formula  system  theory  d_min(F_ads···Cu_surf), nonbonded [Å]  largest-magnitude change in C-F bond length on adsorption (signed) [Å]
CF4 on an otherwise clean Cu(100) surface  coverage 0.99 per nm², intact  r²SCAN+rVV10  3.13  0.002